Calculated properties

Compound & Symmetry & Case & Theory & Remark & Result \\
\hline
tetragonal InGaAl2Sb4 & I-4 & Pb_In, on 1 of 5 sublattice sites & PET-OMAD-S (machine-learned potential) & - & substitution energy 0.71 eV \\
Mg5Pd & P4/mmm & neutral Mg-on-Pd antisite, 24-atom cell & DFT-r2SCAN & - & DOS within ~0.4 eV of E_F 0.360 states/eV per atom \\
(010) monoclinic Mn2Ta2O7 surface & C2/m & 8.9-Å-thick slab & DFT-PBEsol & not the ground state & ionization energy 5.11 eV \\
monoclinic RbMgAuTe2 & C2/m & Rb_Au (q = 0), supercell size: 30 atoms, reference: pure elements & SCAN & doubtful: it includes the strain energy of another functional's geometry & energy of formation -1.28 eV \\
TiV2MoN4 & P3m1 & neutral Ti-on-V antisite (site 2 of 2), 32-atom cell, from the pure elements & DFT-HSE06 & doubtful: it includes the strain energy of another functional's geometry & energy of formation -0.92 eV \\
HfZr3O8 & I-42m & Nb substituting for Zr (site 2 of 2), 1 in 12 & DFT-PBEsol & - & substitution energy 3.33 eV \\
cubic MgAgCuIn & F-43m & - & PET-OMat-S (machine-learned potential) & - & K_0 76 GPa \\
high-pressure delta-V2O5 & - & Pt_V, 8.33% Pt doping & DFT-PBEsol & - & total spin magnetic moment of the cell 1 Bohr magnetons; largest single-site spin moment (m_max) 0.243 Bohr magnetons \\
(10-10) hexagonal La2Zn3Al6 surface & P-62m & 13.4-Å-thick slab & mBEEF & - & E_vac − E_F 3.76 eV \\
orthorhombic Na2PtS2 & Immm & - & DFT-PBEsol & doubtful & conduction-band effective mass 0.39 m_0 \\
Cd2HgS3 & Imm2 & - & DFT (LDA) & - & average volume per atom 24.0 Å3/atom \\
La3YO6 & R-3 & P substituting for O (site 1 of 2), 1 in 24 & DFT-HSE06 & - & substitution energy 6.98 eV \\
PdAu2 & R-3m & - & DFT (LDA) & doubtful: it includes the strain energy of another functional's geometry & formation energy per atom -0.01 eV per atom \\
La3Pd & - & (100) film, about 7 Å thick, with Y for the outermost La & DFT-PBEsol & - & DOS within ~0.2 eV of E_F 1.205 states/eV per atom \\
cubic Rb2LiFeF6 & Fm-3m & - & DFT-r2SCAN & doubtful: two programs disagree under PBEsol & theoretical largest energy gap near the Fermi level 2.624 eV; theoretical HOMO-LUMO energy gap ΔE_HL 2.624 eV \\
tetragonal Al3P2As & P-4m2 & - & HISS & - & theoretical largest energy gap near the Fermi level 2.407 eV; theoretical HOMO-LUMO energy gap ΔE_HL 2.407 eV \\